Computed values

- osmium trioxide difluoride (space group P2_1/c): HSE06 hybrid DFT theoretical minimum vertical gap between the valence and conduction bands 3.86 eV, theoretical energy gap including spin-orbit interaction 3.71 eV, theoretical spin-orbit-corrected direct band-gap energy 3.76 eV
- C12H8BrClN2O4 (space group P-1): HSE06 hybrid DFT theoretical minimum vertical gap between the valence and conduction bands 3.35 eV, theoretical energy gap including spin-orbit interaction 3.23 eV
- Cs2SbCl4F2 (space group P-1): HSE06 hybrid DFT theoretical minimum vertical gap between the valence and conduction bands 1.15 eV, theoretical energy gap including spin-orbit interaction 1.11 eV
- RbAg2MnBr8 (space group P-1): HSE06 hybrid DFT theoretical minimum vertical gap between the valence and conduction bands 0.35 eV
- FrIn3Cl8 (space group P-3m1): HSE06 hybrid DFT theoretical minimum vertical gap between the valence and conduction bands 3.69 eV, theoretical energy gap including spin-orbit interaction 3.43 eV, theoretical spin-orbit-corrected direct band-gap energy 3.68 eV
- AlGeSe (space group R-3m): HSE06 hybrid DFT theoretical minimum vertical gap between the valence and conduction bands 1.45 eV, theoretical energy gap including spin-orbit interaction 1.28 eV
- Cs2PdF4 (space group P4/mmm): HSE06 hybrid DFT theoretical minimum vertical gap between the valence and conduction bands 4.08 eV, theoretical energy gap including spin-orbit interaction 4.02 eV
- CsLaTeS (space group R3m): HSE06 hybrid DFT theoretical minimum vertical gap between the valence and conduction bands 2.78 eV, theoretical energy gap including spin-orbit interaction 2.02 eV, theoretical spin-orbit-corrected direct band-gap energy 2.65 eV
- C7H7KO6S (space group P-1): HSE06 hybrid DFT theoretical minimum vertical gap between the valence and conduction bands 4.36 eV, theoretical energy gap including spin-orbit interaction 4.36 eV
- Hg3HfO2F6 (space group R-3m): HSE06 hybrid DFT theoretical minimum vertical gap between the valence and conduction bands 2.45 eV, theoretical energy gap including spin-orbit interaction 2.43 eV, theoretical spin-orbit-corrected direct band-gap energy 2.43 eV
- BiMnPaO6 (space group P312): HSE06 hybrid DFT theoretical minimum vertical gap between the valence and conduction bands 1.78 eV, theoretical energy gap including spin-orbit interaction 1.65 eV
- KTlNpCl6 (space group P-31c): HSE06 hybrid DFT theoretical minimum vertical gap between the valence and conduction bands 3.24 eV